Computed values

With r²SCAN+rVV10, we obtain for Ag2LiSbS4 (1 0 0) (I-4, no. 82) a surface energy of 0.50 J/m2.
With r²SCAN+rVV10, we obtain for SnZnN2 (11-20) (P31m, no. 157) a surface energy of 1.56 J/m2.